First-principles data

Within hybrid DFT (HSE06), a substitutional Nb impurity at the Si site (Nb_Si) in zinc-blende Si0.5Ge0.5 (ordered alloy, charge -1, total spin 1, pseudo-Td) is found to have a total spin-up minus spin-down population of the Ge atoms of 0.21 electrons, a total spin-up minus spin-down population of the Nb atoms of 1.61 electrons and a total spin-up minus spin-down population of the Si atoms of 0.18 electrons.

4H-SiC(000-1), with one H on each top C atom, after adsorbing 4.1 H per nm² (0.98 nm² cell) was studied in HSE06//r²SCAN+rVV10 (remark: a rebuilt layer, which a real surface needn't reach; on the hexagonally stacked one of this polytype's two terraces; r2SCAN+rVV10 missed its lab check on level shifts), where its E_vac(modified) − E_vac(unmodified), each relative to the potential deep in the slab equals 0.45 eV.

a single Nb adatom on Ir(111) was studied in RPBE (remark: the same calculation in r2SCAN+rVV10 missed its lab check on metal adatoms), where its atomic adsorption energy with respect to the isolated atom (negative means binding) equals -6.581 eV.

Si on the N site adjacent to a substitutional Ti impurity at the Si site (Si_N–Ti_Si) in beta-silicon nitride (charge 0, spin 1/2, on the N site with 3 Si at a mean 1.73 Å, about Cs symmetry, nucleus: Ti with 4 N at 2.15 to 2.52 Å and 1 Si at 2.32 Å, part of the defect and with the most spin) was studied in PBEsol on HSE06 geometries (remark: transition-metal guests' couplings missed their lab check; much of the isotropic part may be the PAW potential's error; the orbital term is left out, and may be large), where its ⁴⁷Ti isotropic hyperfine coupling constant equals 30.9 MHz.

Within TASK, a single oxygen vacancy near the interface between (100)-oriented orthorhombic Hf0.5Zr0.5O2 and the amorphous Al2O3 beneath it (0.1 Å into the orthorhombic Hf0.5Zr0.5O2 from interface 2, at a site bonded to 1 Al + 1 Hf + 1 Zr) (remark: one site in one model; shallow levels aren't counted) is found to have a stable charge state (E_F at VBM of orthorhombic Hf0.5Zr0.5O2) of 2 e and a most stable charge state for E_F at the conduction band minimum of orthorhombic Hf0.5Zr0.5O2 of 0.00 e.

Within transition-state theory on HSE06-D3(BJ)//r²SCAN+rVV10, the reaction Ga-O-H* + TiCl4 → Ga-O-TiCl3* + HCl (next cycle's ligand exchange; following O-H* + GaMe3 → O-GaMe2* + CH4 and then O-GaMe2* + H2O → O-GaMe(OH)* + CH4 and then O-GaMe(OH)* + H2O → O-Ga(OH)2* + CH4; the grafted Ga is bonded to one O and one OH of the surface) on α-cristobalite SiO2(101) with 4.9 single silanols per nm² (1.63 nm² cell) (remark: r2SCAN+rVV10 missed its lab check on barriers; the starting surface has a lower form) is found to have a log10 of the reaction rate per free site (s⁻¹) from the gas phase at 1 Torr and 400 °C of 4.3, a log10 k for the surface reaction of the adsorbed reactant (k in s⁻¹, 100 °C) of 4.9, a log10 k for the surface reaction of the adsorbed reactant (k in s⁻¹, 200 °C) of 6.7, a log10 k for the surface reaction of the adsorbed reactant (k in s⁻¹, 300 °C) of 7.9 and a log10 k for the surface reaction of the adsorbed reactant (k in s⁻¹, 400 °C) of 8.8.

monoclinic (P21/c) Hf0.5Zr0.5O2 with Al on 3.12% and Gd on 3.12% of cation sites and compensating vacancies on 1.56% of O sites (fully relaxed, single Hf15Zr15AlGdO63 SQS) was studied in hybrid DFT (HSE06), where its ε_r^S (static, mean) equals 18.2, its smallest principal component of the clamped static dielectric tensor equals 15.7, its intermediate principal static dielectric constant (strain-clamped) equals 19.0 and its highest principal static k value at fixed strain equals 19.8.

Within optB88-vdW//rev-vdW-DF2, the reaction Al(CH3)3* → Al(CH3)2* + CH3* on Al-terminated γ-TiAl(110) precovered with 17.5 Al per nm² (1.37 nm² cell) (remark: this method puts whole depositions too far uphill; an adsorbed state may be short-lived) is found to have a ΔE_rxn (species adsorbed separately) of -0.11 eV.

the reactant complex of the gas-phase protolysis Sc(Me-amd)3 + N2H4 → Sc(Me-amd)2(NH2NH) + HMe-amd (singlet; HMe-amd: N,N'-dimethylacetamidine, Me-amd: N,N'-dimethylacetamidinate) was studied in ωB97X-D3(BJ), where its entropy change from the isolated reactants at 298 K and 1 bar equals -183.6 J/(mol K) and its total Hirshfeld charge of the reactant 1 fragment equals -0.18 e.

Within harmonic transition-state theory on RPBE//rev-vdW-DF2, the reaction H2O2* → 2 OH* on Rh(111) precovered with 9.9 CO per nm² (1.01 nm² cell) (remark: any barrier to entering the layer is left out) is found to have a log10 γ (reaction probability per gas-phase collision with the surface, no blocking by the layer, 300 °C) of -10.5.

Within DFT (r2SCAN), an In atom (bonded to 5 O; 3.86 Å from the defect) at an O vacancy (charge 0; the missing O was bonded to 4 In; nearest metals In at 1.5 Å, In at 2.2 Å, In at 2.2 Å, In at 2.5 Å and In at 3.7 Å) in amorphous In-Ga mixed oxide with a molar In-to-Ga ratio of 3:1 (remark: not checked against measurements; a learned potential made the glass; with the core hole its sign may differ) is found to have an In 1s binding energy shift in the initial-state approximation, relative to the In mean in the pristine film of 0.28 eV and an In 1s BE shift (initial state only, same atom, defective minus pristine) of 0.02 eV.

An O atom (bonded to 4 Zn; 2.95 Å from the defect) at interstitial H (charge -1; as a hydroxyl; nearest metals Zn at 2.5 Å, Zn at 2.6 Å, Zn at 2.7 Å, Zn at 2.7 Å and Zn at 2.8 Å) in amorphous In-Zn mixed oxide with a molar In-to-Zn ratio of 1:3 was studied in LAK on r²SCAN geometries (remark: such values missed their lab check; a learned potential made the glass; it may ionize in a larger cell; metals trap two of the electrons, and in HSE06 such forms are almost never as stable as charge +1; includes a lasting rearrangement of the glass; the sign means little, as η is near 1), where its nuclear quadrupole coupling constant C_Q of ¹⁷O equals -1.23 MHz.

An O atom (neighbours Ga at 1.83 Å (which has 4 O), Zn at 1.98 Å (4 O), Zn at 2.02 Å (4 O), Zn at 2.27 Å (4 O); 2.4 Å from the defect) at interstitial H (charge -1; as H on metal; nearest metals Zn at 1.7 Å, Zn at 1.8 Å, Zn at 1.9 Å, Zn at 2.4 Å and Ga at 3.1 Å) in amorphous phase of In-Ga-Zn-O with 1:3:6 cation stoichiometry was studied in HSE06 ΔSCF on r²SCAN geometries (remark: not checked against measurements; a learned potential made the glass; usually not the lowest form at this charge; includes a lasting rearrangement of the glass; without the cell's charged background, about 0.2 eV higher per unit of positive charge), where its O 1s core-level binding energy shift relative to the O average in the defect-free film equals -0.15 eV.

a shorted capacitor of polar (Pca21) Hf0.5Zr0.5O2 (001) between Ti-ended TiN(111) electrodes (8 cation planes thick, ordered alloy, rock-salt TiN strained to fit the film, abrupt single-domain model, polarization counted from cubic fluorite, with 1/2 O removed and 1/2 F added for each outermost cation at its top interface) was studied in PBEsol with a finer k-mesh on r²SCAN+rVV10 geometries (remark: not checked against measurements), where its areal energy difference ΔE/A (polarised up minus polarised down) equals -0.10 J m⁻².

Within optB88-vdW on rev-vdW-DF2 geometries, an ordered monolayer of the amine C8H19N (R-NH2 → RNH2*, R = octyl) on bare TiC(100) (5.36 molecules per nm², 1 per cell) (remark: not checked against measurements) is found to have an average reaction energy per adsorbate (uncoated surface and gas as reference, negative = favourable) of -1.69 eV.

bond scission in CH3C(CH2)N* to give CH3CN* and CH2* on Si-terminated CoSi2(111) with a pre-existing N adlayer of 5.4 atoms per nm² (slab area 1.12 × 10⁻¹⁴ cm² per cell) was studied in rev-vdW-DF2 (remark: not checked against measurements; the surface itself rearranges; the layer rearranges into a lower form than its reference; the layer has a lower arrangement that the search missed; may include a further rebuilding of the surface; the layer is metastable), where its ΔE_rxn (species adsorbed separately) equals 1.51 eV.

An O atom (bonded to 2 Ga; 3.75 Å from the defect) at an O vacancy (charge 0; the missing O was bonded to 3 Ga; nearest metals Ga at 1.4 Å, Ga at 1.7 Å, Ga at 2.3 Å, Ga at 3.3 Å and Ga at 3.4 Å) in non-crystalline Ga2O3 was studied in LAK on r²SCAN geometries (remark: such values missed their lab check; a learned potential made the glass; includes a lasting rearrangement of the glass), where its nuclear quadrupole coupling constant C_Q of ¹⁷O equals 5.52 MHz.

the F impurity in a Σ13 [001](510) symmetric tilt boundary of BCC W (interstitial solute, N/A = 1.3 nm⁻²) was studied in LAK + Landauer transport (remark: the same calculation in r2SCAN missed its lab check on pure metals' clean boundaries; may not be converged), where its RA_doped − RA_clean equals 0.672 fΩ m², its specific resistance equals 1.53 fΩ m², its average electron reflection coefficient equals 54.3 % and its G/A (Landauer) equals 0.3550 ×10¹⁵ S/m².

a C dangling-bond centre (C adatom over second-layer C, three Si neighbours) near the SiO2 interface of polar-face 4H-SiC (0.5 Å into the amorphous SiO2 from interface 1, the Si face, (0001), of 4H-SiC against SiO2, total charge 0, reaction: C• + HF → C-F + H) was studied in HISS (remark: one path at one site in one model; a route with other bond changes is lower; the released atom ends up bonded, not free; an end point may not be fully relaxed; more than one step, with one saddle converged; the path dips below its start; not checked against measurements), where its forward barrier height equals 1.74 eV.

An O atom (bonded to 2 In, 1 Ga and 1 Zn; 3.02 Å from the defect) at interstitial H (charge -1; as a hydroxyl; nearest metals Ga at 2.5 Å, In at 2.7 Å, Ga at 2.9 Å, In at 2.9 Å and Ga at 3.1 Å) in amorphous phase of In-Ga-Zn-O with 2:3:1 cation stoichiometry was studied in LAK on r²SCAN geometries (remark: such values missed their lab check; a learned potential made the glass; metals trap two of the electrons, and in HSE06 such forms are almost never as stable as charge +1), where its nuclear quadrupole coupling constant C_Q of ¹⁷O equals -1.12 MHz.

Within hybrid DFT (HSE06), Au on a lattice site adjacent to Bi on a lattice site (Au_Si–Bi_Si) in c-silicon (net magnetization 0 μB (q = 0), 1 μB (q = -1)) (remark: the spin is unsure) is found to have a mass-weighted atomic displacement between the relaxed 0 and -1 charge states of 2.36 amu^½ Å and a largest single-atom relaxation between charge states 0 and -1 of 0.10 angstrom.

an additional F atom in a-Ru37Ta37N26 (in one cell, at the most stable site, with nearby atoms Ta 2.21, Ta 2.22, N 2.53, Ta 2.55 Å away, without zero-point energy) was studied in RPBE on rescaled r²SCAN geometries (remark: not checked against measurements; a learned potential made the glass), where its E_sol (most stable site, per atom, vs. F2 gas) equals -3.52 eV.

Al(dmap)(CH3) adsorbed on Al-terminated NiAl(100) (dmap: 1-dimethylamino-2-propoxide) was studied in rev-vdW-DF2 (remark: some starts fell apart, so it may be short-lived), where its adsorbate net charge from Bader charge analysis equals -0.62 e, its work function change upon adsorption at one adsorbate per 1.0 nm² equals -1.62 eV and its highest adsorbate normal-mode frequency (harmonic approximation) equals 3055 cm^-1.

Within r²SCAN ΔSCF, an O atom (bonded to 1 Nb at 1.80 Å and 1 Ru at 2.05 Å with an angle of 98°; bonded to the added Nb; 2.1 Å into the amorphous SiO2 from the electrode's outer plane) at Nb on Si's site (2.5 Å into the amorphous SiO2 from the electrode's outer plane) in a stack of amorphous SiO2 film with Ru(0001) top and bottom electrodes and 1.1 × 10¹⁴ cm⁻² of extra oxygen (remark: atoms' shifts narrowly missed their lab check; one small model of the interface) is found to have an O 1s core-level shift (CLS) referenced to the same atom in the defect-free cell of 0.46 eV.

the cleavage of the Si–Ge bond by aqueous F⁻ in the SiH2(GeH3)-GeH3 cluster model of SiGe (2 additional explicit H₂O, etchant at 1 mol L⁻¹, alternative pathway (associative) rather than the lowest found) was studied in DLPNO-CCSD(T)/CBS//B3LYP-D4 plus ωB97M-V/SMD solvation (remark: this method missed its lab check; rough, as a constrained structure stands in for a saddle; ωB97M-V's barriers for Ge and SiGe are far above those from measured etch rates), where its overall free-energy barrier ΔG‡ (25 °C, largest climb from the reactants or any earlier minimum) equals 74.0 kJ/mol.

A Zn atom (neighbours O at 1.90, 1.93 and 1.99 Å; H at 1.71 Å; nearest metal Zn at 2.90 Å; 1.71 Å from the defect) at an O vacancy holding one H (charge 0; as H on metal; the missing O was bonded to 1 Ga and 2 Zn; nearest metals Zn at 1.7 Å, Ga at 1.9 Å, Zn at 2.3 Å, Zn at 3.2 Å and Zn at 3.4 Å) in amorphous Ga-Zn mixed oxide with a molar Ga-to-Zn ratio of 1:2 was studied in HSE06 on r²SCAN geometries (remark: not checked against measurements; a learned potential made the glass; it may ionize in a larger cell; the isotropic part lacks core polarization; this form is never the stable one in HSE06), where its isotropic ⁶⁷Zn hyperfine coupling constant equals 41.3 MHz, its ⁶⁷Zn hyperfine principal value (smallest in magnitude) equals 37.7 MHz, its principal ⁶⁷Zn hyperfine coupling constant of intermediate magnitude equals 38.8 MHz and its principal value of A(⁶⁷Zn) with the largest magnitude equals 47.5 MHz.

Within DFT (r2SCAN), As-site O at the As-core Frank partial dislocation of vacancy character in GaAs (gallium arsenide) in F-43m (b = 1/3⟨111⟩, ξ = ⟨110⟩, SF plane (111), best core geometry from the search, supercell length 16.0 Å per defect along the line) (remark: this method missed its lab check in Si; the clean core has a lower form, which was corrected for; includes the potential of a charged line, which depends on the cell) is found to have a defect–dislocation binding energy at E_F = E_V + 0.09 eV, positive for attraction of 1.98 eV and a defect–dislocation binding energy at E_F = E_V + 0.85 eV, positive for attraction of 1.95 eV.

Within LC-ωPBE, the •Ge≡O3 defect near the GeO2/Ge(001) interface (3.7 Å into the amorphous GeO2 from interface 2, total charge 0, reaction: Ge• + HF → Ge-F + H) (remark: one path at one site in one model; not checked against measurements) is found to have an initial-state energy on the reaction path, measured from the bare neutral dangling bond and isolated HF of -0.38 eV, a final-state energy on the reaction path, measured from the unreacted neutral dangling bond and isolated HF of 0.65 eV and a reaction energy ΔE_r with non-interacting reactants and non-interacting products of 0.58 eV.

Within HSE06 ΔSCF on r²SCAN+rVV10 geometries, a Cl atom (bonded to Si; one of 2 alike) of intact adsorbed SiHCl3 on ZnO(0001) (wurtzite, hydroxylated, 5.6 bridging OH/nm²) (areal coverage of 0.92 per square nanometer) (remark: its lab check passed, but had no case like this; the slab has an unscreened polarization field; the slab's own field lowers the top's lines by roughly 0.2 eV against the substrate's; at best metastable, as a reacted form is lower; a bond of the surface opens) is found to have a binding energy E_b of the chlorine 2p3/2 level with respect to the vacuum level of the surface without adsorbates (calibrated to one measured line) of 202.59 eV.

gaseous PtCp2 (name: bis(cyclopentadienyl)platinum) was studied in r²SCAN-D4//ωB97X-D3(BJ) (remark: not checked against measurements), where its vertical ionization potential equals 6.55 eV, its EA_v equals 0.22 eV, its EA (adiabatic, to the rearranged anion) equals 1.29 eV and its vertical detachment energy of the rearranged anion equals 1.74 eV.

The etch step *Al + *NH2 + HCl(g) → *Al-Cl + NH3(g) (HCl turning NH2 into NH3; once the site has reacted with 1 HCl) on AlN(10-10), with one NH2 on each top Al and one H on each top N (0.93 nm² cell) was studied in RPBE//r²SCAN+rVV10 (remark: not checked against measurements), where its adsorption energy of the pre-reaction complex (negative if exothermic) equals -0.01 eV.

Cu_Ga at an a-type edge threading dislocation in GaN (gallium nitride) in P6_3mc (Burgers vector 1/3⟨11-20⟩, line along [0001], glide plane (1-100), core structure: 8 ring, one defect per 10.4 Å of line) was studied in DFT (r2SCAN) (remark: not checked against measurements), where its 0/-1 charge-state transition energy at the dislocation core, referenced to the bulk valence band edge equals 1.15 eV, its Fermi level above the bulk VBM at which the defect in the bulk changes between charge states +1 and 0 equals 0.19 eV, its Fermi level above the bulk VBM at which the defect in the bulk changes between charge states 0 and -1 equals 0.92 eV and its Fermi level above the bulk VBM at which the defect in the bulk changes between charge states -1 and -2 equals 2.29 eV.